RbNpNbO₆ (rubidium neptunium niobium oxide) (space group Imma) by HSE06 → theoretical E_g^dir 3.23 eV
O5 Pd1 S2 (space group Cmcm) by HSE06 → theoretical E_g^dir 2.51 eV, theoretical E_g (with SOC) 2.49 eV
Y₂Ag₂US₆ (yttrium silver uranium sulfide) (space group C2/m) by HSE06 → theoretical E_g^dir 2.51 eV
La₁₂Cu₆O₂₅ (lanthanum copper oxide) (space group C2) by HSE06 → theoretical E_g^dir 1.28 eV
YZn3Sb3 (space group P63/mmc) by HSE06 → theoretical E_g^dir 0.73 eV, theoretical E_g (with SOC) 0.00 eV
C₁₄H₇N₄O₁₂Rb (space group P1̄) by HSE06 → theoretical E_g^dir 3.61 eV, theoretical E_g (with SOC) 3.59 eV
CsBeBr₃ (cesium beryllium bromide) (space group C2/m) by HSE06 → theoretical E_g^dir 6.19 eV, theoretical E_g (with SOC) 6.09 eV
Li₂NpSnBr₈ (lithium neptunium tin bromide) (space group P1̄) by HSE06 → theoretical E_g^dir 1.80 eV
Li2HfO3 (space group C2/c) by HSE06 → theoretical E_g^dir 6.10 eV, theoretical E_g (with SOC) 5.99 eV, theoretical direct gap E_g,dir with spin-orbit coupling included 6.10 eV
Pa₃UN₇ (protactinium uranium nitride) (space group Cmcm) by r2SCAN → theoretical E_g^dir 1.42 eV, theoretical E_g (with SOC) 1.29 eV
Na₆HgF₈ (sodium mercury fluoride) (space group Fm3̄m) by r2SCAN → theoretical E_g^dir 3.66 eV, theoretical E_g (with SOC) 3.57 eV
Cl6 Cs2 Se1 (space group Fm3̄m) by HSE06 → theoretical E_g^dir 3.50 eV, theoretical E_g (with SOC) 3.26 eV
C10H24Cl2GeP2 (space group C2/c) by HSE06 → theoretical E_g^dir 4.87 eV, theoretical E_g (with SOC) 4.82 eV
B1 CsF by GW (G0W0@r²SCAN) → theoretical E_g^dir 9.45 eV, quasiparticle renormalization factor Z at the VBM 0.79, renormalisation factor Z at the conduction-band minimum 0.89, theoretical E_g (with SOC) 9.04 eV, theoretical direct gap E_g,dir with spin-orbit coupling included 9.41 eV [experiment: band gap = 10.0 eV]
Ag₃SnCl₇ (silver tin chloride) (space group Cm) by r²SCAN+rVV10 → theoretical E_g^dir 1.54 eV, theoretical E_g (with SOC) 1.42 eV
K₃InI₄ (potassium indium iodide) (space group Cmmm) by r²SCAN+rVV10 → theoretical E_g^dir 3.23 eV, theoretical E_g (with SOC) 3.15 eV
LiSrYS₃ (lithium strontium yttrium sulfide) (space group C2/m) by r2SCAN → theoretical E_g^dir 2.22 eV
Ca(N₃)₂·2H₂O (space group P2₁/c) by r²SCAN+rVV10 → theoretical E_g^dir 4.70 eV
Tl₃LaPu₂S₆ (thallium lanthanum plutonium sulfide) (space group C2/m) by HSE06 → theoretical E_g^dir 2.70 eV
Sr5Ca3Te8 (space group R-3m) by r²SCAN+rVV10 → theoretical E_g^dir 1.99 eV, theoretical E_g (with SOC) 1.72 eV
KYW₂O₈ (potassium yttrium tungsten oxide) (space group C2/c) by HSE06 → theoretical E_g^dir 5.19 eV, theoretical E_g (with SOC) 5.15 eV, theoretical direct gap E_g,dir with spin-orbit coupling included 5.17 eV [experiment: band gap = 4.3 eV (single crystal)]
C₁₀H₁₈ (space group P2₁/c) by r²SCAN+rVV10 → theoretical E_g^dir 5.12 eV
SrYCuTe₃ (strontium yttrium copper telluride) (space group Pnma) by HSE06 → theoretical E_g^dir 1.25 eV, theoretical E_g (with SOC) 0.99 eV, theoretical direct gap E_g,dir with spin-orbit coupling included 0.99 eV
intermetallic Zr₃Pd₄Bi₄ (space group I4̄2m) by HSE06 → theoretical E_g^dir 1.24 eV, theoretical E_g (with SOC) 0.54 eV, theoretical direct gap E_g,dir with spin-orbit coupling included 1.10 eV